Calculated properties

| formula | case | functional | remark | Ga 1s XPS binding energy shift (initial-state approximation) referenced to the mean of all Ga sites in the defect-free film [eV] | initial-state Ga 1s core-level binding energy shift relative to the same atom in the defect-free structure [eV] |
|---|---|---|---|---|---|
| amorphous gallium-zinc oxide (2:1 Ga:Zn) | Ga atom (bonded to 4 O; 2.66 Å from the defect) at an O vacancy with one H 2.0 Å away (charge -1; as H on metal; the missing O was bonded to 2 Ga and 2 Zn; the metals nearest to the vacant site are Ga at 1.5 Å, Zn at 1.6 Å, Ga at 2.0 Å, Zn at 2.7 Å and Zn at 2.8 Å) | r²SCAN | not checked against measurements; a learned potential made the glass; metals trap two of the electrons; without the cell's charged background, about 0.2 eV higher per unit of positive charge; with the core hole its sign may differ | -0.07 | -0.07 |
| amorphous indium-gallium oxide (1:2 In:Ga) | Ga atom (with a share of the trapped electrons; neighbours O at 1.84 and 2.07 Å; nearest metal In at 2.75 Å; 0.8 Å from the defect) at an O vacancy with one H 2.7 Å away (charge -1; as H on metal; the missing O was bonded to 1 In and 2 Ga; the metals nearest to the vacant site are Ga at 0.8 Å, In at 2.3 Å, Ga at 2.8 Å, Ga at 3.2 Å and Ga at 3.5 Å) | r²SCAN | not checked against measurements; a learned potential made the glass; metals trap two of the electrons, and in HSE06 such forms are almost never as stable as charge +1; without the cell's charged background, about 0.2 eV higher per unit of positive charge; with the core hole its sign may differ | 0.14 | 0.11 |